Calculated properties

[HSE03] Zr₂Co₃Al (#194), (101̄0) surface, 4.4 Å film: calculated band gap = 0.00 eV
[DFT-HSE06] CaRhSn₂ (#63), (001) surface, 11.2 Å film: calculated band gap = 0.00 eV
[r2SCAN+rVV10] Ca₂NiCuSn₄ (#38), (010) surface, 6.5 Å film: calculated band gap = 0.00 eV
[r2SCAN+SOC] In2GaPSb2 (I-4m2), (100) surface, 8.7 Å film: calculated band gap = 0.80 eV
[DFT-HSE06] VPtGa (#107), (110) surface, 5.9 Å film: calculated band gap = 0.00 eV
[DFT-HSE06] Ti₈Ir₂Ga (#12), (110) surface, 12.3 Å film: calculated band gap = 0.00 eV
[DFT-PBEsol] Li₂MgSnSe₄ (#7): calculated band gap = 1.84 eV; vs experimental value: Li2MgSnSe4 (orthorhombic): band gap = 2.62 eV
[DFT-PBEsol] La₆NO₅ (#12), (010) surface, 16.3 Å film: calculated band gap = 0.00 eV
[DFT-HSE06] PbCdSn₂Te₂Se₂ (#47): calculated band gap = 0.00 eV
[PBEsol+D3(BJ)] SrMgH₄ (#36): calculated band gap = 2.44 eV
[DFT-HSE06] SrRu₂GeAs (#107): calculated band gap = 0.00 eV
[DFT-HSE06] CoNi₃Cu₂ (#164): calculated band gap = 0.00 eV
[DFT-HSE06] Pd2Co8Ni (C2/m) (remark: doubtful: the cell isn't fully relaxed): calculated band gap = 0.00 eV
[DFT-PBEsol] Ir6SnGe (I-42m): calculated band gap = 0.00 eV
[HISS] ScTeI (#59): calculated band gap = 1.81 eV
[DFT-r2SCAN] ZnTe (Pmmn), (010) surface, 13.2 Å film: calculated band gap = 1.97 eV; vs experimental value: bulk ZnTe (F-43m): band gap = 2.26 eV (bulk)
[DFT-PBEsol] NaAg2TlSe2 (P-3m1), (11-20) surface, 6.7 Å film: calculated band gap = 0.71 eV
[DFT-r2SCAN] NaAg2AsO4 (I-42m), (100) surface, 12.3 Å film: calculated band gap = 0.71 eV
[HISS] GaAl₂N₂P (#156), (112̄0) surface, 6.7 Å film: calculated band gap = 2.32 eV
[DFT-HSE06] Sc₄GaC₂Bi (#187): calculated band gap = 0.00 eV
[DFT (LDA)] HgSe (#62), ultrathin sheet, 3 layers: calculated band gap = 0.38 eV; vs experimental value: bulk HgSe (F-43m): band gap = 0.0 eV (zero-gap material)
[DFT-PBEsol] Ta4SnC2P (P-6m2), (11-20) surface, 8.1 Å film: calculated band gap = 0.00 eV
[DFT (LDA)] SrPtAs, slab model of the (112̄0) surface, about 11 Å thick (on the ordered crystal's own axes): calculated band gap = 0.00 eV
[DFT (LDA)] FePdSb₄ (#14), (010) surface, 12.7 Å film: calculated band gap = 0.00 eV
[DFT (LDA)] CuCd₂InS₄ (#121): calculated band gap = 0.17 eV
[DFT-HSE06] W₄MoSi₁₀ (#12): calculated band gap = 0.00 eV
[DFT (LDA)] InGaSeS (#46): calculated band gap = 0.00 eV
[r2SCAN+rVV10] AlOCl (Pca21), sheet, 1 layer: calculated band gap = 5.05 eV
[DFT-PBEsol] CuPd₅In₂SnSb (#6): calculated band gap = 0.00 eV
[DFT-HSE06] TiMo₃ (#225): calculated band gap = 0.00 eV
[DFT (LDA)] Pd4As (P-421c): calculated band gap = 0.00 eV
[DFT-PBEsol] Zr₄Cu₆AlGa (#42): calculated band gap = 0.00 eV